Simulation summary

Ga vacancy with added H near the interface of Si3N4 on the polar faces of Al0.25Ga0.75N, 3.2 Å into the Al0.25Ga0.75N from interface 1, the metal face, (0001), of Al0.25Ga0.75N against Si3N4
functional: r²SCAN
remark: one site in one model; one charge is only metastable; a broken-symmetry spin state; the same calculation in HSE06 missed its lab check
defect transition level (+1/0) above E_V of Al0.25Ga0.75N: -1.20 eV

nitrogen on the oxygen site near the interface of SiO2 on polar-face Al0.25Ga0.75N, 5.6 Å into the amorphous SiO2 from interface 1, the metal face, (0001), of Al0.25Ga0.75N against SiO2, at a site bonded to 2 Si
functional: r²SCAN
remark: one site in one model; the same calculation in HSE06 missed its lab check
defect transition level (0/-1) above E_V of Al0.25Ga0.75N: 1.98 eV